First-principles data

Compound  Symmetry  System  Functional  Remark  Formation energy [eV]
MoSe7TeW3  P3m1, #156  neutral tellurium interstitial (Te_i), relative to the pure elements, supercell of 36 atoms  PET-OMat-S (machine-learned potential)  doubtful: it includes the strain energy of another functional's geometry  3.16
Pt3PdSi2  Amm2  neutral Pd vacancy (site 1 of 2), 36-atom cell, from the pure elements  r2SCAN  doubtful: it includes the strain energy of another functional's geometry  0.89
LaO4Ta  Cmc2_1, #36  neutral oxygen vacancy (VO) (site 2 of 4), relative to the pure elements, supercell of 24 atoms  PBEsol  -  6.47
AlAsInP  R3m, #160  neutral arsenic vacancy (VAs) (next to 3 Al and 1 In), relative to the pure elements, supercell of 32 atoms  r²SCAN+D3(BJ)-ATM  doubtful: it includes the strain energy of another functional's geometry  4.14
Ba2Si6Sr  P-1, #2  neutral strontium interstitial (Sr_i), relative to the pure elements, supercell of 36 atoms  PBEsol  -  3.29
KLaO6Ti2  P4/mmm, #123  neutral titanium vacancy (VTi), relative to the pure elements, supercell of 40 atoms  r2SCAN  doubtful: it includes the strain energy of another functional's geometry  16.35
tetragonal Al3Zr  -  neutral aluminum vacancy (VAl) (site 2 of 3), Al-rich environment, 40 atoms per supercell  PBEsol  -  2.46
In2PAs  R3m  neutral P vacancy (site 2 of 2), 32-atom cell, from the pure elements  PBE+D3(BJ)  doubtful: it includes the strain energy of another functional's geometry  2.39